Calculated properties

Q: What does ωB97X-D3(BJ) give for gaseous SiHBrI2 (name: bromodiiodosilane)?
A: The I-Si-I angle is 110 degrees.